First-principles data

alpha-SnO (P4/nmm), Y on Sn's site next to Y on Sn's site, charge +2, atom: Y with 5 O at 2.12 to 2.25 Å, part of the defect
functional: r2SCAN ΔSCF
remark: such values missed their lab check, which had only other elements
initial-state Y 3d binding-energy shift with respect to the Y_Sn defect with charge +1: -0.97 eV